DFT results

* MgTa2C (P6_3/mmc, hexagonal): DFT-PBEsol electron-phonon resistivity at 300 K 34.7 μΩ cm
* TaNbCu3Al3 (P4mm, tetragonal): DFT-PBEsol electron-phonon resistivity at 300 K 35.9 μΩ cm
* HfTiCN (I4_1md, tetragonal): DFT-PBEsol electron-phonon resistivity at 300 K 17.2 μΩ cm
* Ti6C (Cmmm, orthorhombic): DFT-PBEsol electron-phonon resistivity at 300 K 63.4 μΩ cm
* Rh2ZnGe (P4/mmm): DFT-r2SCAN electron-phonon resistivity at 300 K 18.1 μΩ cm
* ZrRu4Al3 (P4/mmm): DFT-PBEsol electron-phonon resistivity at 300 K 14.7 μΩ cm
* Sn5C (P3m1, trigonal): DFT-r2SCAN (remark: doubtful) electron-phonon resistivity at 300 K 114.6 μΩ cm
* C54-titanium disilicide, +2.4% [001] uniaxial strain, lateral dimensions fixed: DFT-PBEsol electron-phonon resistivity at 300 K 11.8 μΩ cm; vs experimental value: unstrained TiSi2 (orthorhombic, Fddd): resistivity = 16.9 μΩ cm
* YNiGa2 (R-3m, rhombohedral): DFT-PBEsol electron-phonon resistivity at 300 K 23.6 μΩ cm
* RhAgCu2 (Pmm2, orthorhombic): DFT-PBEsol electron-phonon resistivity at 300 K 11.4 μΩ cm
* Sn3Te (P4/mmm, tetragonal): DFT-PBEsol electron-phonon resistivity at 300 K 17.6 μΩ cm
* Ti4AlC2Se (P-6m2, hexagonal), cell parameters taken from Ti4GaC2Se: DFT-PBEsol electron-phonon resistivity at 300 K 15.9 μΩ cm
* Ca2AuAg (Fm-3m, cubic): DFT-PBEsol electron-phonon resistivity at 300 K 10.9 μΩ cm
* NbMo2CN2 (Amm2): DFT-PBEsol electron-phonon resistivity at 300 K 14.3 μΩ cm
* HfAg2 (P6/mmm): DFT-r2SCAN electron-phonon resistivity at 300 K 20.2 μΩ cm
* Nb4AlC2As (P-6m2, hexagonal): DFT-PBEsol electron-phonon resistivity at 300 K 20.9 μΩ cm
* Ti3VC2 (R-3m, rhombohedral): DFT-PBEsol electron-phonon resistivity at 300 K 40.8 μΩ cm
* TiAlSb (P4/nmm, tetragonal): DFT-PBEsol electron-phonon resistivity at 300 K 33.4 μΩ cm
* ZrTa3Al2C2 (P3m1, trigonal): DFT-r2SCAN electron-phonon resistivity at 300 K 21.8 μΩ cm
* Ti4Si2CN (P-3m1, trigonal): DFT-PBEsol electron-phonon resistivity at 300 K 14.4 μΩ cm
* TaZr3Mo3Al (R3): DFT-r2SCAN (remark: doubtful) electron-phonon resistivity at 300 K 156.0 μΩ cm
* Zr2Ru3IrSi3 (Amm2, orthorhombic): DFT-PBEsol electron-phonon resistivity at 300 K 79.1 μΩ cm
* TaMoZn4 (F-43m, cubic): DFT-r2SCAN electron-phonon resistivity at 300 K 31.5 μΩ cm
* Lu2Ni2GeSi (P-6m2, hexagonal), cell parameters taken from La2Ni2GeSi: DFT-PBEsol electron-phonon resistivity at 300 K 46.7 μΩ cm